With HISS+SOC, we obtain for gallium aluminum selenide (GaAlSe3) [Cmc21] a calculated minimum vertical band gap of 3.140 eV and a harmonic average of the effective mass of holes over crystal directions of 0.603 mₑ.

With MS-PBEl, we obtain for a neutral Ga vacancy (V_Ga) in barium strontium gallium oxide (BaSrGa4O8) [P-31m] (42-atom cell) a total magnetic moment per cell of 3.001 Bohr magnetons and a largest atomic spin magnetic moment of 0.531 Bohr magnetons.

Calculations on a (110)-oriented slab of Cr-Al compound Cr4Al (about 9 Å thick ({310} on the underlying cubic axes), with Mo for the outermost Cr) with rev-vdW-DF2 yield a vacuum work function of 3.9 eV.

With rMS-RPBEl, we obtain for Hf2CN(101) surface [I41/amd] (8.1 Å film) (remark: doubtful: it includes the strain energy of another functional's geometry) a surface energy per unit area of 2.2 J/m².

With r2SCAN meta-GGA, we obtain for P replacing O (P_O) in UBa2Na2O2S4 [P-1] (1 in 6) (remark: doubtful: it includes the strain energy of another functional's geometry) a substitutional energy of 5.9 eV.

With r2SCAN meta-GGA, we obtain for a neutral Pd-on-Se antisite in PdBiSe [P213] (24-atom cell) an average displacement of first-nearest-neighbor atoms away from the defect site of -0.036 Å and a maximum host-atom displacement Δr_max of 0.350 Å.

Calculations on Cu6Ca3As3SbP2 [P31m] with r2SCAN meta-GGA yield an average DOS within approximately ±0.4 eV of the Fermi level of 0.598 states/eV per atom and a ΔH_mix relative to CaCu2AsSb (P3m1) and CaCu2AsP (P3m1) of 4.812 meV atom⁻¹.

With r2SCAN+rVV10, we obtain for Fe substituting for Mn in BaSrMnO4 [I4mm] (1 in 4) a total magnetic moment per cell of 1 Bohr magnetons and a largest atomic spin magnetic moment of 3.224 Bohr magnetons.

Calculations on Ba2PI(11-20) surface [R-3m] (11.7 Å film) with vdW-DF3-opt2 yield a calculated minimum vertical band gap of 0.931 eV.

Calculations on CdMgSSe(010) surface [Pmc21] (21.5 Å film) with r2SCAN+D4 yield a calculated minimum vertical band gap of 2.222 eV.

Calculations on a neutral Sn vacancy (V_Sn) in In-Sn compound In5Sn [R32] (24-atom cell, Sn-rich) with DFT (PBEsol) yield a defect formation enthalpy ΔHf of 0.4 eV.

With HSE06 hybrid DFT, we obtain for W replacing Zr (W_Zr) in yttrium scandium zirconium antimonide (YSc2ZrSb2) [I4mm] (1 in 5) a substitutional energy of 3.5 eV.